Calculated properties

* Y₂Cu₃GaAl₄ (space group P4̄m2): r²SCAN 4p-projected electron count per Ga site in the occupied bands 2.5, centroid of the occupied Ga 4p PDOS (EF = 0) -3.48 eV, 3p-projected electron count per Al site in the occupied bands 2.4, centroid of the occupied Al 3p PDOS (EF = 0) -2.97 eV
* Cu₃Si (space group Pm3̄m): r²SCAN 3d-projected electron count per Cu site in the occupied bands 9.7, centroid of the occupied Cu 3d PDOS (EF = 0) -3.72 eV, 3p-projected electron count per Si site in the occupied bands 3.4, centroid of the occupied Si 3p PDOS (EF = 0) -4.50 eV
* Nb₄Pt₅Ge₅ (space group I4̄): r²SCAN 4d-projected electron count per Nb site in the occupied bands 4.1, VBM-referenced center of mass of the occupied Nb 4d partial DOS -2.54 eV, 5d-projected electron count per Pt site in the occupied bands 8.7, VBM-referenced center of mass of the occupied Pt 5d partial DOS -4.16 eV, 4s-projected electron count per Ge site in the occupied bands 1.5, VBM-referenced center of mass of the occupied Ge 4s partial DOS -8.45 eV
* ZrFeIrIn (space group F4̄3m): r²SCAN 4d-projected electron count per Zr site in the occupied bands 3.1, centroid of the occupied Zr 4d PDOS (EF = 0) -2.64 eV, 3d-projected electron count per Fe site in the occupied bands 6.7, centroid of the occupied Fe 3d PDOS (EF = 0) -2.43 eV, 5d-projected electron count per Ir site in the occupied bands 8.0, centroid of the occupied Ir 5d PDOS (EF = 0) -2.92 eV
* Cu₃Ni(OH)₆Cl₂ (space group R3̄m): r2SCAN+U 1s-projected electron count per H site in the occupied bands 0.3, VBM-referenced center of mass of the occupied H 1s partial DOS -6.19 eV, 3p-projected electron count per Cl site in the occupied bands 5.6, VBM-referenced center of mass of the occupied Cl 3p partial DOS -1.61 eV
* Sr₃Ac₂UN₆ (space group C2/m): r²SCAN 6d-projected electron count per Ac site in the occupied bands 1.5, VBM-referenced center of mass of the occupied Ac 6d partial DOS -1.97 eV, 5f-projected electron count per Ac site in the occupied bands 0.5, VBM-referenced center of mass of the occupied Ac 5f partial DOS -2.18 eV, 6d-projected electron count per U site in the occupied bands 2.2, VBM-referenced center of mass of the occupied U 6d partial DOS -2.32 eV
* BiNi₂Te₃ (space group C2/m): r2SCAN+rVV10 5s-projected electron count per Te site in the occupied bands 1.9, centroid of the occupied Te 5s PDOS (EF = 0) -11.80 eV, 5p-projected electron count per Te site in the occupied bands 4.2, centroid of the occupied Te 5p PDOS (EF = 0) -3.58 eV
* UTiF₇ (space group P2₁): r2SCAN+U 6d-projected electron count per U site in the occupied bands 1.1, VBM-referenced center of mass of the occupied U 6d partial DOS -6.71 eV, 5f-projected electron count per U site in the occupied bands 2.6, VBM-referenced center of mass of the occupied U 5f partial DOS -1.99 eV, 3d-projected electron count per Ti site in the occupied bands 1.9, VBM-referenced center of mass of the occupied Ti 3d partial DOS -3.61 eV
* K₄Nb₂Si₈O₂₃ (space group P1̄): r²SCAN 2p-projected electron count per O site in the occupied bands 5.1, VBM-referenced center of mass of the occupied O 2p partial DOS -2.55 eV
* PbSnTe2 (space group R-3m): r2SCAN+rVV10 5s-projected electron count per Te site in the occupied bands 1.8, VBM-referenced center of mass of the occupied Te 5s partial DOS -11.31 eV, 5p-projected electron count per Te site in the occupied bands 4.4, VBM-referenced center of mass of the occupied Te 5p partial DOS -2.70 eV
* defect chalcopyrite CdAl₂S₄ (space group I4̄): r²SCAN 4d-projected electron count per Cd site in the occupied bands 10, VBM-referenced center of mass of the occupied Cd 4d partial DOS -7.26 eV, 3p-projected electron count per Al site in the occupied bands 1.6, 3p-projected electron count per S site in the occupied bands 4.9, VBM-referenced center of mass of the occupied S 3p partial DOS -1.81 eV
* V₅Te₄ (space group C2/m): r²SCAN 3d-projected electron count per V site in the occupied bands 3.9, centroid of the occupied V 3d PDOS (EF = 0) -2.00 eV, 5s-projected electron count per Te site in the occupied bands 1.8, centroid of the occupied Te 5s PDOS (EF = 0) -12.27 eV, 5p-projected electron count per Te site in the occupied bands 4.5, centroid of the occupied Te 5p PDOS (EF = 0) -3.96 eV
* Cs2TlScI6 (space group R-3): r2SCAN+rVV10 5p-projected electron count per Cs site in the occupied bands 6.0, VBM-referenced center of mass of the occupied Cs 5p partial DOS -7.51 eV, 6s-projected electron count per Tl site in the occupied bands 2.0, VBM-referenced center of mass of the occupied Tl 6s partial DOS -3.81 eV, 6p-projected electron count per Tl site in the occupied bands 1.0, 3d-projected electron count per Sc site in the occupied bands 1.6
* Ca₄Ag₂Sn (space group R3̄m): r²SCAN 4d-projected electron count per Ag site in the occupied bands 9.9, centroid of the occupied Ag 4d PDOS (EF = 0) -5.11 eV, 5s-projected electron count per Sn site in the occupied bands 1.7, centroid of the occupied Sn 5s PDOS (EF = 0) -7.26 eV, 5p-projected electron count per Sn site in the occupied bands 4.2, centroid of the occupied Sn 5p PDOS (EF = 0) -1.85 eV
* TbNiGe3 (space group Cmmm): r²SCAN 5d-projected electron count per Tb site in the occupied bands 2.3, centroid of the occupied Tb 5d PDOS (EF = 0) -2.92 eV, 3d-projected electron count per Ni site in the occupied bands 8.9, centroid of the occupied Ni 3d PDOS (EF = 0) -2.58 eV, 4s-projected electron count per Ge site in the occupied bands 1.4, centroid of the occupied Ge 4s PDOS (EF = 0) -9.18 eV
* C5H5CoN7O2 (space group P21/c): r2SCAN+rVV10 2p-projected electron count per N site in the occupied bands 3.0, VBM-referenced center of mass of the occupied N 2p partial DOS -5.39 eV, 1s-projected electron count per H site in the occupied bands 0.5, VBM-referenced center of mass of the occupied H 1s partial DOS -7.16 eV